Simulation summary

Calculations on the reaction O-H* + Hf(NEtMe)4 → O-Hf(NEtMe)3* + HNEtMe (with further changes of bonds; Hf(NEtMe)4 = tetrakis(ethylmethylamido)hafnium) on amorphous SiO2 with 4.1 OH per 100 Å² of surface (in-plane cell area 1.45 nm², pressure of the gas 10 Pa) with transition-state theory on HSE06-D3(BJ)//r2SCAN+rVV10 (remark: not checked against measurements; an upper limit; one patch of a glass that a learned potential made; other bonds change too; the slab has a lower form) yield an Arrhenius activation energy for desorption of the gaseous product at 250 °C of 1.17 eV and a lg(k_des/s⁻¹) for gaseous product desorption, T = 250 °C of 6.7.
Calculations on the reaction O-H* + RuCpEt(CO)2 → O-Ru(C5H5)(CO)2* + C2H6 (RuCpEt(CO)2 = dicarbonyl(cyclopentadienyl)(ethyl)ruthenium) on β-phase Si3N4(0001) covered by 6.0 OH and 6.0 NH per nm² (in-plane cell area 1.50 nm², pressure of the gas 10 Pa) with transition-state theory on optB88-vdW//r2SCAN+rVV10 (remark: not checked against measurements; the slab has a lower form) yield an Arrhenius activation energy for desorption of the gaseous product at 250 °C of 0.25 eV and a lg(k_des/s⁻¹) for gaseous product desorption, T = 250 °C of 11.7.